RPBE at r2SCAN's lattice gives a pair made of a native O interstitial and a native O interstitial in hexagonal lanthanum sesquioxide (q = -2, 6-coordinate O site, point group C1) a bond length O-O (the shortest at the defect, 70-site cell, one k-point) of 1.471 Å and a mean distance from O to 3 La neighbours (for the defect's O nearest to La, 70-site cell, one k-point) of 2.586 Å.
ωB97M-V/SMD//B3LYP-D4 predicts that the aqueous cleavage of the Ge-O bond of GeH3-OH by HF with H3O⁺ (3 further explicit waters, etchant at 1 mol/L, its parts already together, associative path) (remark: this method missed its lab check) has a gas-phase electronic part of the Gibbs energy barrier at 25 °C of -81.4 kJ/mol, a continuum solvation part of the Gibbs energy barrier at 25 °C of 43.6 kJ/mol, a zero-point part of the Gibbs energy barrier at 25 °C of 7.2 kJ/mol, a thermal enthalpy part of the Gibbs energy barrier at 25 °C of 4.3 kJ/mol and an entropic (-TΔS) part of the Gibbs energy barrier at 25 °C of 37.4 kJ/mol.
DFT-r2SCAN predicts that a Ga atom (bonded to 5 O; to 4 O without the defect; 3.35 Å from the defect) at interstitial H (charge -1; as H on metal; nearest metals In at 1.8 Å, Ga at 2.2 Å, Ga at 2.5 Å, Ga at 2.7 Å and In at 2.8 Å) in a-InGaZnO (In:Ga:Zn = 1:4:1) (remark: such values missed their lab check; a learned potential made the glass; usually not the lowest form at this charge; includes a lasting rearrangement of the glass) has a quadrupole coupling C_Q of ⁷¹Ga of 16.0 MHz and a field-gradient asymmetry η of 0.45.
r2SCAN on HSE06 geometries predicts that a substitutional Se atom in diamond (carbon) (charge -1, spin 1/2, about Cs symmetry, nucleus: C with 4 C at 1.53 to 1.57 Å, 3.07 Å from the atom with the most spin, mean of 2 alike) (remark: this charge is never the stable one; probably depends on the cell's size) has a net spin on the atom (in its Voronoi cell) of 0.011 electrons.